First-principles data

1. Bi4Se3S3 [Pmc2_1, #26]: r²SCAN+rVV10 V/N 26.6 Å3/atom
2. MgNiO3 [R-3, #148]: r2SCAN net magnetic moment μ 0.00 Bohr magnetons per atom
3. LuYSbS [R3m, #160]: rev-vdW-DF2 V/N 24.1 Å3/atom
4. tristrontium diphosphide (Sr3P2) [I-42d, #122]: r²SCAN+rVV10 V/N 30.0 Å3/atom
5. Rh13Al2 [P-1, #2]: r2SCAN calculated E_gap 0.00 eV
6. Mg2Hg [R-3m, #166]: r2SCAN calculated E_gap 0.00 eV; vs measured: Mg2Hg (phase not stated): band gap = 0 eV (a metal, no gap)
7. Sc3P2S [P-3m1, #164]: r2SCAN net magnetic moment μ 0.00 Bohr magnetons per atom
8. kagome Fe3Sn2: r2SCAN bulk modulus B 81 GPa
9. ZnBe4S5 [I-4, #82]: r2SCAN elastic shear modulus 61 GPa, elastic modulus 150 GPa
10. Na3MgAs [P-3m1]: r2SCAN net magnetic moment μ 0.00 Bohr magnetons per atom
11. LaNi5Ge2 [Immm, #71]: r2SCAN r2SCAN λ⟨ω²⟩ with spin-orbit correction where applied 71 meV², ω_log (r2SCAN, with any SOC correction) 12.3 meV
12. GeAsTe [Pnna, #52], temperature: 300: r²SCAN+rVV10 r2SCAN Boltzmann-transport lattice thermal conductivity κl along the best-conducting direction at 300 K 3.29 W/(m·K), average lattice thermal conductivity κL at 300 K without isotope scattering (Boltzmann transport equation, r2SCAN) 2.35 W/(m·K), 4-phonon to total scattering rate ratio for heat-carrying modes (phonon BTE, r2SCAN, 300 K) 10.9 %, κ-weighted median phonon MFP (r2SCAN, BTE, 300 K) 37.6 nm, a-axis lattice thermal conductivity at 300 K (r2SCAN, phonon BTE) 3.29 W/(m·K), κ_lat,b (300 K, BTE, r2SCAN) 3.00 W/(m·K)
13. Ba2CrOsO6 [Fm-3m, #225]: r2SCAN elastic shear modulus 107 GPa, elastic modulus 266 GPa
14. Rb2CuNbTe4 [Fddd, #70]: r²SCAN+rVV10 V/N 36.0 Å3/atom
15. In5Ta5O4(CN2)F20 [P4/nmm, #129], gap: HSE06, wavelength: 589, thickness: 500: r²SCAN with independent particles and HSE06's gap spread in the absorption edge across light polarizations 0.75 eV, absorption coefficient at 589 nm 0.00 per μm, photovoltaic efficiency limit for an absorber thickness of 500 nm 0.0 %, ion-clamped dielectric constant within the independent-particle approximation (IPA) 2.92, constringence 16.7
16. CsCdSb [P6_3/mmc, #194]: r²SCAN+rVV10 theoretical density 5.12 g cm⁻³, atomization energy per atom 2.15 eV atom⁻¹
17. KBaYMoO6(210) surface [F-43m, #216]: r2SCAN specific surface energy 1.15 J/m²
18. Mg2Cu2Be15 [R-3m]: r2SCAN theoretical density 2.81 g cm⁻³, formation energy ΔEcp relative to the most competing phases 63 meV per atom, atomization energy per atom 3.58 eV atom⁻¹, electronic density of states at the Fermi level N(EF) 0.29 per eV per atom
19. CdZnTeSe [R3m, #160]: HSE06+D3 formation energy -0.62 eV atom⁻¹
20. Rb3O [C2/m], spin-orbit: if heavy: phonons alone in r²SCAN, at 300 K (remark: relaxed again to a volume 9% larger than its try's) phonon-limited electrical resistivity at 300 K (r2SCAN, including any spin-orbit correction) 28.20 μΩ-cm, electron MFP at 300 K (r²SCAN, incl. SOC correction if any) 19.9 nm
21. GaAl4N5 [R3m, #160]: r2SCAN formation energy -1.43 eV atom⁻¹
22. Al6Si6B7N7Se6 [P3]: r²SCAN+rVV10 formation energy ΔEcp relative to the most competing phases 34 meV per atom
23. Cs3TlHf2O6 [Ama2, #40]: r2SCAN V/N 21.1 Å3/atom
24. SrHg3Ti4O12 [P63/mcm]: r2SCAN formation energy -2.40 eV atom⁻¹